First-principles data

1. YMgAlGeO6 (C2): r²SCAN volume 11.6 Å³ per atom
2. Y2Ir3Al9 (Cmcm), elements: Al and Y: r²SCAN energy of the cheapest swap of Al and Y 3.86 eV
3. CuAlSiSe4 (I-4): derived from HSE06, and from the study of doping limits (r2SCAN, against HSE06's band edges) span between the two doping limits 1.25 eV
4. Cs12(HF)(SH)6(SeH)4Te(12-1) surface (Pm): r2SCAN+rVV10 (remark: perhaps lowered by a distortion) surface energy 0.29 J/m²
5. CsBa4Si5 (Pmmn): r2SCAN+rVV10 density 3.82 g/cm³, energy above competing phases 28 meV/atom, cohesive energy 3.83 eV/atom, states at Fermi level 0.57 per eV per atom
6. Cs8K4SiTe3F10 (I4/mmm): HSE theoretical band gap 2.86 eV
7. WPN (P63mc), (10-10) surface: r²SCAN surface energy 2.42 J/m²
8. AgMgGe22O46 (P-1): r²SCAN density 5.98 g/cm³, energy above competing phases 58 meV/atom, cohesive energy 4.90 eV/atom
9. TlHo2(AsO4)3 (Fddd): r2SCAN+rVV10 density 6.85 g/cm³, energy above competing phases 20 meV/atom
10. Y2Zr7O2N8(0001) surface (R-3m): r²SCAN work function 5.36 eV
11. Sr3ScAlN4 (Pnna): r2SCAN+rVV10 volume 16.7 Å³ per atom
12. La2SnO2S3 (Pnma): HSE theoretical least direct gap 2.81 eV
13. LiScU2O4Cl8(010) surface (C2/m): HSE06, as a correction to r2SCAN+rVV10 ionisation energy by HSE06 8.78 eV
14. LiSiSe2 (P-1): r²SCAN theoretical band gap 2.17 eV
15. KBiO3(110) surface (Fd-3m): r²SCAN (remark: may be polar) surface energy 0.80 J/m²
16. SrCa2Cu2ZnSi3 (Cmcm), (334) surface: LDA work function 3.91 eV
17. Mg2FeTi3N6 (P21/m), (100) surface, slab: large: learned potential, on a structure that it relaxed and DFT didn't adsorption energy of H by a learned potential, on a structure that it relaxed and DFT didn't -0.49 eV, adsorption energy of OH by a learned potential, on a structure that it relaxed and DFT didn't -0.08 eV, adsorption energy of H less that of OH by a learned potential, on a structure that it relaxed and DFT didn't -0.42 eV
18. AsO (P3m1): HSE theoretical band gap 4.20 eV
19. PbBr2 (Pca2_1): HSE06+D3 net moment 0.00 μB per atom
20. Fe3Al (Fm-3m): r²SCAN largest atomic moment 2.64 μB, magnetisation 1.79 T, size of the spin polarisation at Fermi level 71 %, lead of parallel spins over the best other order 121 meV per magnetic atom [observed: ordered moment 2.18 μB (DO3, for Fe, 300 K, Fe_II site, spin moment, corrected to perfect atomic order), saturation magnetisation 1.1 T (293 K)]
21. TiSeS (Imma): r²SCAN theoretical band gap 0.00 eV
22. Ca4Rh7As6 (Im-3m): r²SCAN shear modulus 69 GPa, Young's modulus 174 GPa
23. Sc2Co3Ga (P6_3/mmc): r²SCAN energy of formation -0.42 eV per atom
24. NiAl2TiO6 (R3): r2SCAN+U (remark: the magnetic order is undecided) largest atomic moment 1.68 μB, magnetisation 0.25 T, lead of parallel spins over the best other order 0.0 meV per magnetic atom